First-principles data

HISS + transition-state theory with a kT/h prefactor gives a regular Si-Si bond near the interface of SiO2 on Si(001) (0.2 Å into the amorphous SiO2 from interface 2, total charge 0, reaction: Si-Si + H2 → Si-H + H-Si) (remark: one path at one site in one model; a route with other bond changes is lower; not checked against measurements) a log10(k_forward [s⁻¹]), ZPE included, at 125 °C of -21.1, a log10(k_forward [s⁻¹]), ZPE included, at 400 °C of -7.0, a log10 of the ZPE-corrected reverse rate constant in s⁻¹ at 125 °C of -15.9 and a log10 of the ZPE-corrected reverse rate constant in s⁻¹ at 400 °C of -3.9.
HISS + transition-state theory with a kT/h prefactor predicts that an O_3≡Si• defect near the interface of SiO₂ on the polar faces of 4H-SiC (4.6 Å into the amorphous SiO2 from interface 1, the Si face, (0001), of 4H-SiC against SiO2, total charge 0, reaction: Si-H + HCl → Si-Cl + H2) (remark: one path at one site in one model; an end point may not be fully relaxed; not checked against measurements) has a log10(k_forward [s⁻¹]), ZPE included, at 125 °C of -9.2 and a log10(k_forward [s⁻¹]), ZPE included, at 400 °C of 0.1.
r²SCAN + transition-state theory with a kT/h prefactor gives a Si_3≡Si• centre near the interface of SiO₂ on Si₀.₇₅Ge₀.₂₅(001) strained to Si (0.8 Å into the Si0.75Ge0.25 from interface 2, total charge 0, reaction: Si-H + HF → Si-F + H2) (remark: one path at one site in one model; not checked against measurements) a log10(k_forward [s⁻¹]), ZPE included, at 125 °C of -3.5, a log10(k_forward [s⁻¹]), ZPE included, at 400 °C of 3.4, a log10 of the ZPE-corrected reverse rate constant in s⁻¹ at 125 °C of -9.1 and a log10 of the ZPE-corrected reverse rate constant in s⁻¹ at 400 °C of 0.1.
HSE06 + transition-state theory with a kT/h prefactor gives model 2 of the a-SiO₂/a-InGaZnO₄ interface with a nearby oxygen vacancy (2.3 Å into the amorphous InGaZnO4 from interface 1, total charge +1, reaction: H in the O vacancy → the vacancy + H on a nearby anion) (remark: one path at one site in one model; may include a change elsewhere in the stack; not checked against measurements) a log10(k_forward [s⁻¹]), ZPE included, at 125 °C of -5.3 and a log10(k_forward [s⁻¹]), ZPE included, at 400 °C of 2.3.
r²SCAN+rVV10 + transition-state theory with a kT/h prefactor predicts that Si dangling bond back-bonded to two Si and one O near the interface of the HfO₂/SiO₂/Si(001) stack (0.6 Å into the Si from interface 1, the upper (001) face of Si against SiO2, total charge 0, reaction: Si• + H2O → Si-OH + H) (remark: one path at one site in one model; the released atom ends up bonded, not free; an end point may not be fully relaxed; not checked against measurements) has a log10(k_forward [s⁻¹]), ZPE included, at 125 °C of -9.6, a log10(k_forward [s⁻¹]), ZPE included, at 400 °C of -0.2, a log10 of the ZPE-corrected reverse rate constant in s⁻¹ at 125 °C of 5.4 and a log10 of the ZPE-corrected reverse rate constant in s⁻¹ at 400 °C of 8.7.